Q: What does HSE06 give for the Cuᵢ–S(O) center in monoclinic HfO₂ in P2₁/c, No. 14 (charge +2, spin 1/2, on the O site with 3 Hf at a mean 2.08 Å, about C1 symmetry, nucleus: O with 1 Cu at 1.93 Å and 3 Hf at 2.12 to 2.26 Å, 1.93 Å from the atom with the most spin)?
A: The ¹⁷O A-tensor eigenvalue of smallest magnitude is -23.7 MHz, the oxygen-17 hyperfine interaction tensor eigenvalue with the middle absolute value is -24.0 MHz, the largest-magnitude principal value of the ¹⁷O hyperfine tensor is -67.7 MHz and the core correction A_1c to the ¹⁷O Fermi-contact hyperfine coupling is 11.6 MHz.